compound	symmetry	system	method	result
cubic Hf7WO16	Fm-3m, No. 225	-	DFT (r2SCAN)	shear modulus of elasticity 128 GPa; Young's modulus 332 GPa
tetragonal CdBeTe2	I-42d, No. 122	-	G0W0 with spin-orbit coupling	calculated bandgap energy 2.8 eV
rhombohedral Ge5Te6	R-3m, No. 166	(0001)-oriented surface	r2SCAN+rVV10	surface energy σ 0.2 J/m^2
hexagonal Mg2Co2I	P6_3/mmc, No. 194	-	DFT (r2SCAN)	volume per atom 20 Å³/atom